First-principles data

Crystal, Symmetry, System, Method, Remark, Calculated energy gap [eV], experiment
LaPd4Sn6, I-42m, "(001) surface, 5.0 Å film", PBEsol, -, 0.00, -
Mg4ScSe5, I4/mmm, "(110) surface, 10.8 Å film", HSE06, -, 0.00, -
YMoN3, "C2/c, #15", -, HSE06, -, 2.99, -
(010)-oriented silicon surface, "P2_1/m, #11", "hydrogen-terminated film, 9.6 Å thick", HLE16, -, 2.22, "bulk Si (diamond, Fd-3m): band gap 1.11 eV (298 K)"
(110)-oriented RbKAu2 surface, "Amm2, #38", 10.0 Å thick film, HSE06, -, 0.87, -
(100)-oriented Ga3Al2N2P3 surface, "I-4m2, #119", 7.2 Å thick film, r2SCAN, "doubtful: the cells may differ in a second way, such as a distortion that only some of them made, so their differences needn't come from the stated change", 0.85, -
Zr3In, P63/mmc, "(0001) surface, 10.3 Å film", vdW-DF3-opt2, -, 0.00, -
CaPd4In2, -, "thin film exposing the (100) face, approximately 8 Å thick, indexed in the ordered unit cell, with Pb on the outermost In sites", HISS, -, 0.00, -
W3Pt, "Pm-3n, #223", -, LDA, -, 0.00, -
(10-10)-oriented CdZn2Se3 surface, "P31m, #157", 18.4 Å thick film, r2SCAN+D3(BJ)-ATM, -, 1.88, -
Sc2STe2, Cm, "sheet, 2 layers", HSE06, -, 0.67, -
(11-20)-oriented In3GaPAs3 surface, "P3m1, #156", 4.2 Å thick film, HSE06, -, 2.51, -
magnesium selenate, "I-4, #82", -, HSE06, -, 6.13, -
(11-20)-oriented Ti2NAs surface, "R3m, #160", 9.4 Å thick film, r2SCAN+D3(BJ), -, 0.00, -
NpSb2, Cmce, "(110) surface, 4.3 Å film", PBEsol+SOC, -, 0.00, -
(010)-oriented MgCd2O3 surface, "Cc, #9", 5.2 Å thick film, r2SCAN, -, 1.75, -
WMoIrAg, -, "thin film exposing the (001) face, with a thickness of about 10 Å, orientation given in the ordered crystal's own axes", rev-vdW-DF2, -, 0.00, -
Cu2MoSe4, "I-42m, #121", "freestanding sheet, 2 ML", HSE06, -, 1.67, -
HfAu4Ga, -, "thin film exposing the (100) face, ~7 Å slab cut parallel to {110} of the tetragonal parent structure, with Ni occupying the outermost Au sites", LDA, -, 0.00, -
TiS2I2, "C2/m, #12", "freestanding sheet, 3 ML", HSE12s, -, 1.70, -
Mo3B4, "Immm, #71", -, HSE12s, -, 0.00, -
V4Ni2P3, -, "thin film exposing the (010) face, thickness ≈ 10 Å, indexed as {10-10} in the underlying hexagonal cell, W substituted for the outermost V", HSEsol, -, 0.00, -
(100)-oriented Ru2Rh3Pt4 surface, "C2/m, #12", 10.9 Å thick film, HSEsol, -, 0.00, -
Li2RuBr6, "P-31m, #162", -, r2SCAN+D3(BJ), "doubtful: the run may have ended in a false, metastable or unconverged electronic or spin state", 0.00, -